Simulation summary

Q: What does DD-PBE0 on r2SCAN+rVV10 geometries give for rock-salt MgO with 2 Ga for Mg and 1 Mg vacancy in 16 formula units (lowest arrangement found, stress-free, space group I4/mmm) (remark: not checked against measurements)?
A: The calculated energy band gap is 7.2 eV.

Task: estimate the HSE06 on r2SCAN+rVV10 geometries result for sphalerite-structure AlN:(Be,Si) with 4.17 at.% Be and 4.17 at.% Si relative to all cations (fully relaxed, single Al44Be2Si2N48 SQS) (remark: this method missed its lab check).
Answer: calculated energy band gap (counting any defect levels) 4.0 eV

Q: What does HSE06 on r2SCAN+rVV10 geometries give for polar orthorhombic (Pca21) Hf0.5Zr0.5O2 with S on 1.56% of the anion sites (stress-free, one quasi-random Hf16Zr16O63S cell) (remark: not checked against measurements)?
A: The calculated energy band gap (counting any defect levels) is 4.7 eV.

Task: estimate the HSE06 on r2SCAN+rVV10 geometries result for antipolar orthorhombic (Pbca) HfO2 with Al on 12.5% of the cation sites and compensating vacancies on 3.12% of the O sites (clamped to the polar phase's (001) plane at -2% biaxial strain, in its own lowest orientation, one quasi-random Hf28Al4O62 cell) (remark: not checked against measurements).
Answer: calculated energy band gap (counting any defect levels) 5.5 eV

Task: estimate the LDA result for layered hexagonal AlN co-doped with 8.33 cat% Mg and 8.33 cat% Ti, held flat (-1% biaxial strain relative to the wurtzite phase's (0001) plane, one Al40Mg4Ti4N48 SQS cell) (remark: the same calculation in HSE06 missed its lab check).
Answer: calculated energy band gap (counting any defect levels) 1.0 eV

Q: What does HSE06 on r2SCAN+rVV10 geometries give for Mg/Zr co-doped rocksalt Al0.75Sc0.25N with 2.08% Mg and 2.08% Zr on the cation sites (fully relaxed, single Al34Sc12ZrMgN48 SQS) (remark: this method missed its lab check)?
A: The calculated energy band gap (counting any defect levels) is 2.7 eV.

Q: What does LDA give for ZnO:Zr with compensating cation vacancies, layered hexagonal with the layers fixed flat, cation-site fractions 2.08% Zr and 2.08% vacant (fully relaxed, single Zn46ZrO48 SQS) (remark: the same calculation in HSE06 missed its lab check)?
A: The calculated energy band gap (counting any defect levels) is 1.1 eV.

Q: What does LDA give for Sr-doped antipolar orthorhombic Pbca Hf0.5Zr0.5O2 with 3.12% Sr on the cation sites and 1.56% charge-compensating O vacancies on the O sites (in-plane cell vectors of the polar phase's (111) plane scaled by +1% biaxial strain, own orientation of lowest energy, one special quasi-random Zr16Hf15SrO63 cell) (remark: not checked against measurements)?
A: The calculated energy band gap (counting any defect levels) is 3.9 eV.

Task: estimate the HSE06 on r2SCAN+rVV10 geometries result for layered hexagonal AlN co-doped with 4.17 cat% Sr and 4.17 cat% Hf, held flat (fully relaxed, single Al44Sr2Hf2N48 SQS) (remark: this method missed its lab check).
Answer: calculated energy band gap (counting any defect levels) 3.9 eV

Task: estimate the HSE06 on r2SCAN+rVV10 geometries result for La-doped orthorhombic Pbcn HfO2 with 6.25% of cation sites doped and charge-compensating O vacancies on 1.56% of O sites (in-plane cell vectors of the polar phase's (111) plane scaled by +2% biaxial strain, own orientation of lowest energy, one special quasi-random Hf30La2O63 cell) (remark: not checked against measurements).
Answer: calculated energy band gap (counting any defect levels) 5.0 eV

Task: estimate the HSE06 on r2SCAN+rVV10 geometries result for polar orthorhombic Hf0.25Zr0.75O2 (space group 29) with a cation-site Ti fraction of 3.12% (unstressed, a single quasi-random Zr24Hf7TiO64 supercell, uniform P reversal in which polar and spacer layers trade places) (remark: another path to the same state is lower).
Answer: calculated energy band gap (at the transition state) 5.2 eV

Task: estimate the GGA-PBEsol result for antipolar orthorhombic (Pbca) ZrO2 with Ba on 3.12% of the cation sites and Ta on 6.25% of the cation sites (stress-free, one quasi-random Zr29Ta2BaO64 cell) (remark: not checked against measurements).
Answer: calculated energy band gap (counting any defect levels) 3.2 eV

Q: What does HSE06 on r2SCAN+rVV10 geometries give for (Mg, Sn)-codoped w-GaN with Mg on 16.7% and Sn on 16.7% of cation sites (fully relaxed, single Ga32Mg8Sn8N48 SQS) (remark: this method missed its lab check)?
A: The calculated energy band gap (counting any defect levels) is 1.9 eV.

Task: estimate the HSE06 on r2SCAN+rVV10 geometries result for HfO2 (polar orthorhombic Pca2₁) doped with Na on 6.25% of the cation sublattice and charge-balanced by vacancies on 4.69% of O sites (0 GPa, one Hf30Na2O61 quasirandom supercell, lowest of the unconstrained ferroelectric switching paths found, 32 formula units).
Answer: calculated energy band gap (at the transition state) 5.7 eV

Task: estimate the HSE06 on r2SCAN+rVV10 geometries result for wurtzite GaN with Ca on 25% of the cation sites and Nb on 12.5% of the cation sites (stress-free, one quasi-random Ga30Ca12Nb6N48 cell, lowest unconstrained path found for polarization reversal in 48 formula units).
Answer: calculated energy band gap (at the transition state) 2.3 eV

Task: estimate the HSE06 on r2SCAN+rVV10 geometries result for perovskite KNbO3 ((110) film at 0% biaxial strain, space group R3m) (remark: not checked against measurements; one mode may be slightly unstable).
Answer: calculated energy band gap 3.6 eV

Q: What does HSE06 on r2SCAN+rVV10 geometries give for cation-codoped polar orthorhombic HfO2 containing Y (6.25% of cation sites) and V (6.25% of cation sites) (fully relaxed, single Hf28Y2V2O64 SQS) (remark: not checked against measurements)?
A: The calculated energy band gap (counting any defect levels) is 3.1 eV.

Q: What does HSE06 on r2SCAN+rVV10 geometries give for sphalerite-structure AlN:(Zn,Mo) with 25 at.% Zn and 8.33 at.% Mo relative to all cations (fully relaxed, single Al32Zn12Mo4N48 SQS) (remark: this method missed its lab check)?
A: The calculated energy band gap (counting any defect levels) is 1.4 eV.

Q: What does rev-vdW-DF2 give for a parallel bilayer of CdI2-type ZnCl2 in AbC AbC stacking (sites lettered from the bottom, anions in capitals) (remark: not checked against measurements)?
A: The calculated energy band gap is 4.3 eV.

Task: estimate the GGA-PBEsol result for Zn-doped antipolar orthorhombic Pbca ZrO2 with 3.12% Zn on the cation sites and 1.56% charge-compensating O vacancies on the O sites (in-plane cell vectors of the polar phase's (111) plane scaled by 0% biaxial strain, own orientation of lowest energy, one special quasi-random Zr31ZnO63 cell) (remark: not checked against measurements).
Answer: calculated energy band gap (counting any defect levels) 3.5 eV

Task: estimate the HSE06 on r2SCAN+rVV10 geometries result for wurtzite Al0.67Sc0.33N with Hf on 2.08% of the cation sites and C on 2.08% of the anion sites (stress-free, one quasi-random Al31Sc16HfCN47 cell) (remark: this method missed its lab check).
Answer: calculated energy band gap (counting any defect levels) 3.8 eV

Q: What does r²SCAN give for Hf0.5Zr0.5O2:(Al,F) in the polar Pca2₁ phase, 6.25% cation-site Al and 3.12% anion-site F (fully relaxed, single Hf15Zr15Al2O62F2 SQS) (remark: not checked against measurements)?
A: The calculated energy band gap (counting any defect levels) is 4.6 eV.

Task: estimate the HSE06 on r2SCAN+rVV10 geometries result for wurtzite-structure ZnO with 8.33% cation-site occupancy by lanthanum and 4.17% charge-compensating metal-site vacancies (fully relaxed, single Zn42La4O48 SQS) (remark: this method missed its lab check).
Answer: calculated energy band gap (counting any defect levels) 2.9 eV

Q: What does optB86b-vdW give for monolayer GaSe-type AlSe on a polar monolayer of CuInP2Se6 (√3×√3 on 1×1 cells, rotated by 30°, the polar layer strained to fit, the polar layer's dipole towards GaSe-type AlSe, which lies on its side with the Cu) (remark: not checked against measurements)?
A: The calculated energy band gap is 1.0 eV.

Q: What does r²SCAN give for (Si, C)-codoped rock-salt Al0.75Sc0.25N with 4.17% of the cations replaced by Si and 4.17% of the anions by C (fully relaxed, single Al34Sc12Si2C2N46 SQS) (remark: the same calculation in HSE06 missed its lab check)?
A: The calculated energy band gap (counting any defect levels) is 1.9 eV.

Q: What does LDA give for layered hexagonal GaN co-doped with 8.33 cat% Zn and 8.33 cat% Zr, held flat (+2% biaxial strain relative to the wurtzite phase's (0001) plane, one Ga40Zn4Zr4N48 SQS cell) (remark: the same calculation in HSE06 missed its lab check)?
A: The calculated energy band gap (counting any defect levels) is 1.6 eV.

Q: What does r²SCAN give for ZrO2 (polar orthorhombic Pca2₁) doped with Eu on 12.5% of the cation sublattice and charge-balanced by vacancies on 3.12% of O sites (fully relaxed, single Zr28Eu4O62 SQS) (remark: not checked against measurements; a more distorted form of the stress-free polar phase is lower; 4f levels left out)?
A: The calculated energy band gap (counting any defect levels) is 4.0 eV.

Q: What does HSE06 on r2SCAN+rVV10 geometries give for tetragonal (P42/nmc) HfO2 with La on 12.5% of the cation sites and compensating vacancies on 3.12% of the O sites, with the dopants filling adjacent cation planes in turn, normal to the polar phase's c axis (stress-free, Hf28La4O62 cell) (remark: not checked against measurements; the tetragonal cell is distorted, and is tetragonal only on average)?
A: The calculated energy band gap (counting any defect levels) is 5.8 eV.

Task: estimate the HSE06 on r2SCAN+rVV10 geometries result for cation-codoped polar orthorhombic ZrO2 containing La (6.25% of cation sites) and Ta (6.25% of cation sites) ((001)-oriented film at 0% epitaxial strain, biaxial, one Zr28La2Ta2O64 special quasirandom structure, uniform switching in which polar layers become spacers and vice versa).
Answer: calculated energy band gap (at the transition state) 5.5 eV

Q: What does GGA-PBEsol give for Hf0.5Zr0.5O2 (polar orthorhombic Pca2₁) doped with Ba on 6.25% of the cation sublattice and charge-balanced by vacancies on 3.12% of O sites (in-plane cell vectors of the polar phase's (111) plane scaled by -2% biaxial strain, own orientation of lowest energy, one special quasi-random Hf15Zr15Ba2O62 cell) (remark: not checked against measurements)?
A: The calculated energy band gap (counting any defect levels) is 3.8 eV.

Q: What does HSE06 on r2SCAN+rVV10 geometries give for polar orthorhombic (Pca21) ZrO2 with La on 6.25% of the cation sites and W on 3.12% of the cation sites (stress-free, one quasi-random Zr29La2WO64 cell) (remark: not checked against measurements)?
A: The calculated energy band gap (counting any defect levels) is 4.0 eV.

Q: What does GGA-PBEsol give for rock-salt MgO co-substituted with 1 Sc at Mg sites and 1 N at O sites in 16 formula units (energetically most favorable arrangement found, stress-free cell (I4mm)) (remark: not checked against measurements)?
A: The calculated energy band gap is 3.9 eV.